First-principles data

When YCoGe (P6₃/mmc) (at the lattice parameters of UCoGe) is calculated with DFT (r2SCAN), the mean density of states in a window of roughly ±0.2 eV centred on EF is 0.465 states/eV per atom, the electron spin polarization in an energy window around EF is -19.83 % and the highest spin moment of any atom is 0.927 Bohr magnetons.

We ran DFT (r2SCAN) on SrCF (C2/m) (-3% biaxial strain in the (001) plane) and found that its conduction-band effective mass is 0.86 mₑ.